Task: estimate the HSE06 hybrid DFT result for an O vacancy near the interface of amorphous HfO2 on amorphous Al2O3 (4.2 Å into the amorphous Al2O3 from interface 2, at a site bonded to 3 Al) (remark: one site in one model; this method missed its lab check).
Answer: a$_{iso}$ (27Al, atom with the most spin, q = +1) 338.6 MHz